crystal, case, functional, remark, result
a-SiN:H with 20 at.% H (Si44N62H26 model), "reaction Si-H + H2O → Si-OH + H2 of one molecule with one Si-H bond, lowest obtained in a survey of bonds of the same type", PBE0-D3(BJ) on r²SCAN+rVV10 geometries, the same calculation in r2SCAN+rVV10 missed its lab check on reaction energies; the glass is a bond-switching model, "reaction energy (from the free gas and the empty glass, with the by-product removed to the gas, negative if favourable) -1.31 eV"
Mo(C2H5)F2* dissociation into MoF2* and C2H5* on Mo(110), -, optB88-vdW//rev-vdW-DF2, this method puts whole depositions too far uphill, reaction energy (each species adsorbed separately) -0.66 eV
ring cleavage of surface-bound cyclo[C(CH2CH3)(O)CCCHCH] to give the open-chain species CH3CH2C(C)(O)CHCHC* on Rh(211), -, RPBE//rev-vdW-DF2, not checked against measurements, reaction energy (each species adsorbed separately) -0.55 eV
bare Ru(0001) surface, "reaction HfCp(NMe2)3 → Hf(C5H5)(NMe2)2* + NMe2* (HfCp(NMe2)3 = (cyclopentadienyl)tris(dimethylamido)hafnium) at a full inhibitor layer of acetylacetone (enol) (bound by Hacac → C5H7O2* + ½ H2; 2.5 per nm²), slab cell with a surface area of 1.57 nm²", rev-vdW-DF2//r²SCAN+rVV10, "not checked against measurements; the inhibitors move aside, over an unknown barrier", reaction energy (from the separated reactants to the adsorbed products) 0.28 eV
α-cristobalite SiO2(101) surface with 4.9 Cl atoms per nm², "reaction BuSH → SBu* + H* (by S-H scission, opening one of the surface's Si-O bonds; BuSH = butanethiol), slab cell with a surface area of 1.63 nm²", optB88-vdW//r²SCAN+rVV10, not checked against measurements, reaction energy (from the separated reactants to the adsorbed products) 0.88 eV
a-WO3 with 4.1 OH/nm² (W native oxide model), "reaction [C4H9S]* + MoCl5 → Cl* + [C4H9S]MoCl4 at a full inhibitor layer of butanethiol (bound by BuSH + OH* → C4H9S* + H2O; 4.1 per nm²), slab cell with a surface area of 1.46 nm²", r²SCAN+rVV10, not checked against measurements; one patch of a glass that a learned potential made; other bonds change too, reaction energy (from the separated reactants to the separated products) 0.82 eV
elementary step CHC* + * → C2* + H* on RuAl(100) with Al termination, -, r²SCAN+rVV10//rev-vdW-DF2, not checked against measurements, reaction energy (each species adsorbed separately) 0.27 eV
the reaction CH2NH2* → CH2* + NH2* on Ir(111), -, rev-vdW-DF2, not checked against measurements, reaction energy (each species adsorbed separately) 0.31 eV
H2O* + Cl* → HCl* + OH* on Si-terminated CoSi2(111), -, optB88-vdW//rev-vdW-DF2, not checked against measurements, reaction energy (each species adsorbed separately) 0.27 eV
amorphous HfO2 with 6.7 OH per 100 Å² of surface, "reaction OH* + nPrCOOH → C4H7O2* + H2O (nPrCOOH = butanoic acid), slab cell with a surface area of 1.19 nm²", HSE06-D3(BJ)//r²SCAN+rVV10, not checked against measurements; one patch of a glass that a learned potential made; other bonds change too, reaction energy (from the separated reactants to the adsorbed products) -1.62 eV; reaction energy (from the separated reactants to the separated products) -0.45 eV; desorption energy of the gaseous product 1.17 eV
the reaction WO(OH)Cl2* → WOCl2* + OH* on Si-terminated tetragonal WSi2(112), -, optB88-vdW//rev-vdW-DF2, this method puts whole depositions too far uphill; the surface itself rearranges, reaction energy (each species adsorbed separately) -0.56 eV
loss of the acac ligand from Al(acac)I2* yielding AlI2* + acac* on the Al/Ir termination of IrAl(110), acac: acetylacetonate, rev-vdW-DF2, this method puts whole depositions too far uphill, reaction energy (each species adsorbed separately) 0.73 eV
reaction Al(MeCp)* → Al* + (MeCp)* on Al/Sc-terminated Al3Sc(111), -, r²SCAN+rVV10//rev-vdW-DF2, this method puts whole depositions too far uphill, reaction energy (each species adsorbed separately) -0.35 eV
"fluorinated monoclinic ZrO2(-111), with 18.0 F per nm²", "etch step *ZrF4 + HCl(g) → *ZrF4-Cl + H (on 1 O) (HCl splitting its H-Cl bond), at a site with one Zr that starts bonded to O at 1.97, O at 1.99, O at 2.24, F at 2.02, F at 2.07, F at 2.16 and F at 2.36 Å, 1.33 nm² cell", RPBE//r²SCAN+rVV10, "not checked against measurements; the product is barely a minimum; the surface is metastable, as it has a lower form", reaction energy (from the separated reactants to the product) 2.26 eV
"Si(111), with one H on each top Si atom", "etch step (*Si)GeH2F → *SiF + GeH2(g) (GeH2 leaving), 1.15 nm² cell", rev-vdW-DF2//r²SCAN+rVV10, r2SCAN+rVV10 missed its lab check on desorption, reaction energy (to the separated products) 1.47 eV
"a-Si2N2O with NH2, OH and NH surface densities of 1.7, 3.4 and 3.4 nm⁻²", "reaction O-H* + SiCl4 → O-SiCl3* + HCl, slab cell with a surface area of 1.18 nm²", ωB97M-V//r²SCAN+rVV10, not checked against measurements; its edge-sharing tetrahedra may be unusually reactive; one patch of a glass that a learned potential made; the slab has a lower form, reaction energy (from the separated reactants to the adsorbed products) -0.69 eV; reaction energy (from the separated reactants to the separated products) -0.68 eV; desorption energy of the gaseous product 0.00 eV
surface reaction CH3OH(ads) → CH2OH(ads) + H(ads) on the Mo/N-terminated (001) plane of β-Mo2N, -, r²SCAN+rVV10//rev-vdW-DF2, not checked against measurements; the program warned about an electronic state, reaction energy (each species adsorbed separately) -0.21 eV
reaction Al(C2H5)(acac)* → Al(acac)* + C2H5* on Al/Ni-terminated NiAl(110), acac: acetylacetonate, optB88-vdW//rev-vdW-DF2, this method puts whole depositions too far uphill, reaction energy (each species adsorbed separately) 0.64 eV
*Al(CH3CH(CH2)CH3)2I → *Al(CH3CH(CH2)CH3)I + *CH3CH(CH2)CH3 over γ-TiAl(110) (Al-terminated), -, r²SCAN+rVV10//rev-vdW-DF2, this method puts whole depositions too far uphill; the slab's lower magnetic state isn't used, reaction energy (each species adsorbed separately) -0.10 eV
bare TiN(100) surface, "reaction Hf(NMe2)4 → C8H23HfN4* + H* (by C-H scission, on the surface's metal atoms; Hf(NMe2)4 = tetrakis(dimethylamido)hafnium), slab cell with a surface area of 1.16 nm²", RPBE//r²SCAN+rVV10, not checked against measurements, reaction energy (from the separated reactants to the adsorbed products) 1.18 eV
the reaction SiN(C(CH3)(NCH(CH3)2))(CH(CH3)2)* → iPr-amd* + Si* on Co/Si-terminated CoSi(100), "iPr-amd: N,N'-diisopropylacetamidinate", rev-vdW-DF2, not checked against measurements, reaction energy (each species adsorbed separately) -0.47 eV
bare Cu(111), "reaction Ru(EtCp)2 → C14H17Ru* + H* (by C-H scission; Ru(EtCp)2 = bis(ethylcyclopentadienyl)ruthenium) at a full inhibitor layer of HCOOH (bound by HCOOH → CHO2* + ½ H2; 6.7 per nm²), 1.48 nm² cell", optB88-vdW//r²SCAN+rVV10, "not checked against measurements; the inhibitors move aside, over an unknown barrier", reaction energy (from the separated reactants to the adsorbed products) 0.85 eV
reaction Ni(dmap)2* → Ni(CH3N(CH3)CHCH(CH3)O)(dmap)* + H* on Ni/Si-terminated NiSi(111), dmap: 1-dimethylamino-2-propoxide, rev-vdW-DF2, this method puts whole depositions too far uphill, reaction energy (each species adsorbed separately) -1.80 eV
"F loss from CH3F* to give CH3* and F* on Si-terminated C49-TiSi2(021) (a axis shortest, b axis longest)", -, rev-vdW-DF2, not checked against measurements, reaction energy (each species adsorbed separately) -2.49 eV